When Ca single atom + V_S(top) in free-standing 1T-HfS2 monolayer (relaxed adsorption geometry, approach from above, periodic sheet of 47 atoms) is calculated with HSE06+rVV10 on r2SCAN+rVV10 geometries (remark: the spin state depends on the k-mesh), the energy of the highest occupied state referenced to the atom-side vacuum level is -4.24 eV and the lowest unoccupied eigenvalue aligned to the electrostatic vacuum potential on the atom's side is -3.96 eV.
We ran HSE06+rVV10 on r2SCAN+rVV10 geometries on one Ca atom on a free-standing octahedral (1T) SnS2 monolayer missing one S atom from the upper face and a nearest S atom from the lower face (as adsorbed, periodic sheet model with 46 atoms) and found that its energy of the highest occupied state referenced to the atom-side vacuum level is -5.15 eV and its lowest unoccupied eigenvalue aligned to the electrostatic vacuum potential on the atom's side is -3.75 eV.
We ran r2SCAN+rVV10 on free-standing defect-free H-phase MoS2 monolayer with one Ta adatom, at 2% biaxial tensile strain (as adsorbed, periodic sheet model with 81 atoms) and found that its energy of the highest occupied state referenced to the atom-side vacuum level is -4.98 eV and its lowest unoccupied eigenvalue aligned to the electrostatic vacuum potential on the atom's side is -4.57 eV.
When one Pb atom on free-standing monolayer 1H-WSe2 with a vacancy of one W and three of its Se neighbours (cut from the upper face) (where it lands from above, in a periodic sheet of 77 atoms) is calculated with r2SCAN+rVV10, the energy of the highest occupied state referenced to the atom-side vacuum level is -4.67 eV and the lowest unoccupied eigenvalue aligned to the electrostatic vacuum potential on the atom's side is -4.28 eV.
When free-standing defect-free H-phase WSe2 monolayer with one Pt adatom, at 4% biaxial tensile strain (as adsorbed, periodic sheet model with 81 atoms) is calculated with r2SCAN+rVV10, the energy of the highest occupied state referenced to the atom-side vacuum level is -5.24 eV and the lowest unoccupied eigenvalue aligned to the electrostatic vacuum potential on the atom's side is -4.21 eV.
When single Na atom on unsupported 1H-phase MoSe2 monolayer with a pore left by removing one Mo and its full shell of six Se (as adsorbed, periodic sheet model with 74 atoms) is calculated with r2SCAN+rVV10, the energy of the highest occupied state referenced to the atom-side vacuum level is -5.30 eV and the lowest unoccupied eigenvalue aligned to the electrostatic vacuum potential on the atom's side is -5.14 eV.
When lone Zr adatom on a suspended 1T-PtSe2 sheet, one layer thick, with a single Pt vacancy (relaxed adsorption geometry, approach from above, periodic sheet of 47 atoms) is calculated with HSE06+rVV10 on r2SCAN+rVV10 geometries, the energy of the highest occupied state referenced to the atom-side vacuum level is -6.00 eV and the lowest unoccupied eigenvalue aligned to the electrostatic vacuum potential on the atom's side is -4.29 eV.
We ran HSE06+rVV10 on r2SCAN+rVV10 geometries on one Pb atom on free-standing monolayer 1T-HfSe2 with one Se vacancy in the upper face (where it lands from above, in a periodic sheet of 47 atoms) (remark: the spin state depends on the k-mesh) and found that its energy of the highest occupied state referenced to the atom-side vacuum level is -4.89 eV and its lowest unoccupied eigenvalue aligned to the electrostatic vacuum potential on the atom's side is -4.63 eV.